B20 MnSi (space group P213) (+2.25% biaxial strain in the (001) plane) was studied in v2-sregTM, where its average DOS within approximately ±0.2 eV of the Fermi level equals 0.701 states/eV per atom, its spin polarisation of the electronic states near the Fermi level equals 10.90 % and its largest local spin magnetic moment μ$_{spin}$ equals 1.960 μB. Measurements on unstrained MnSi (B20, P213) find an ordered moment of 0.4 μB (for Mn, approximate, low-temperature helical phase).